[HSE06 on r2SCAN geometries] amorphous indium gallium oxide with an atomic In:Ga ratio of 3:1, O atom (neighbours Ga at 1.89 Å (which has 5 O), In at 2.16 Å (5 O), In at 2.22 Å (6 O), In at 2.25 Å (5 O); 3.89 Å from the defect) at an O vacancy (charge +2; the missing O was bonded to 1 In and 2 Ga; nearest metals Ga at 2.1 Å, In at 2.3 Å, Ga at 2.8 Å, In at 3.4 Å and Ga at 3.4 Å) (remark: such values missed their lab check; a learned potential made the glass; includes a lasting rearrangement of the glass): quadrupole coupling C_Q of ¹⁷O = -2.30 MHz, field-gradient asymmetry η = 0.55
[r2SCAN + one-dimensional multiphonon theory with HSE06 coupling] quartz (SiO2) [P3_221, No. 154], N-for-O substitution, net spin 1 μB at charge 0 and 0 μB at charge -1 (remark: from an extrapolated curve; other routes probably dominate; such values missed their lab check badly, and real capture can be far faster): direct multiphonon capture cross-section at 300 K (hole capture at charge -1) = 1.5e-18 cm²
[DFT (r2SCAN)] wurtzite Al0.75Sc0.25N containing 8.33 at.% yttrium relative to total cations, stress-free, one quasi-random Al32Sc12Y4N48 cell, single domain (remark: not checked against measurements): elastic constant C11 = 292 GPa, elastic constant C12 = 146 GPa, elastic constant C13 = 126 GPa, elastic constant C33 = 225 GPa, elastic constant C44 = 96 GPa
[ωB97M-V//r2SCAN+rVV10] atomic N adsorbed on diamond(100)-(2×1), with one H on each dimer atom, coverage 0.99 per nm², reacted: NH (with H from the surface, on C) (remark: not checked against measurements; other products may be lower): reactive adsorption energy from the gas (negative if exothermic) = -2.91 eV
[r2SCAN+rVV10] zinc-blende ZnS(110), with one H2S for each top Zn, a third of them split into SH and H, etch step *Zn + *SH + HBr(g) → *Zn-Br + H2S(g) (HBr turning SH into H2S), 1.22 nm² cell (remark: the reference surface relaxed to a lower form; the saddle covers only part of the step): Bader charge of the reacting S atom at the transition state = -0.23 e, Bader charge of the reacting Br atom at the transition state = -0.64 e, Bader charge of the reacting H atom at the transition state = 0.16 e
[r2SCAN+rVV10//rev-vdW-DF2] the reaction CH2CC* → CHCC* + H* on Ru(0001) (remark: the same calculation in rev-vdW-DF2 missed its lab check): activation barrier from the adsorbed reactant = 0.67 eV
[DFT (r2SCAN)] MoSi2 (molybdenum silicide) [I4/mmm, No. 139], isolated 1.81 nm thick (110) slab, 8 atomic layers, with 5.6 O atoms/nm² adsorbed in an ordered layer on the top face: relaxed interlayer spacing (layers 1 and 2 from the top) = 2.228 Å, relaxed interlayer spacing (layers 2 and 3 from the top) = 2.265 Å, relaxed interlayer spacing (layers 3 and 4 from the top) = 2.264 Å
[hybrid DFT (HSE06)] tetragonal SrTiO3 [I4/mcm], vacancy of Sr, charge -1, spin 1/2, about C1 symmetry (remark: this charge is never the stable one; some of the distortion may be the host's own): net spin on all the O atoms = 1.07 electrons, net spin on all the Sr atoms = -0.01 electrons, net spin on all the Ti atoms = -0.06 electrons
[ωB97X-D3(BJ)] gaseous NiCl2(C2H4)⁻, doublet, anion of: dichloro(ethylene)nickel: Hirshfeld charge on the Ni atom = 0.05 e, Hirshfeld charge on each Cl atom = -0.48 e, Hirshfeld charge on the ethylene ligand = -0.09 e, Hirshfeld spin population on the Ni atom = 0.98, Hirshfeld spin population on each Cl atom = 0.04, Hirshfeld spin population on the ethylene ligand = -0.05
[harmonic transition-state theory on r2SCAN+rVV10//rev-vdW-DF2] reaction Rh(acac)(CO)2* → Rh(CO)2* + acac* on Rh(111) precovered with 10.2 O per nm², 1.57 nm² cell, acac: acetylacetonate (remark: the same calculation in rev-vdW-DF2 missed its lab check on clean surfaces' barriers; a lower path may have been missed; any barrier to entering the layer is left out; the slab's lower magnetic state isn't used; may be too fast, as any rise to the separated fragments isn't counted): log10 of the reaction probability per collision from the gas (300 °C, if the layer doesn't block it) = 0.0
[rev-vdW-DF2] the reaction Ti(NH3)F* → TiF* + NH3* on N/Ti-terminated TiN(100) (remark: this method puts whole depositions too far uphill): reaction energy (each species adsorbed separately) = 0.33 eV
[r2SCAN+rVV10] hydroxylated α-Al2O3(0001) slab bearing 15.3 bridging OH per square nanometer of surface, band of the bend of OH bonded to two Al (the lower in wavenumber of 2 such; 2 modes per cell) at the reacting site before the step O-H* + SiH2Cl2 → O-SiH2Cl* + HCl, 1.4 nm² cell (remark: such values missed their lab check in r2SCAN+rVV10; less sure, as it couples to atoms that were held): harmonic wavenumber of the band's lowest mode = 777 cm-1, harmonic wavenumber of the band's highest mode = 809 cm-1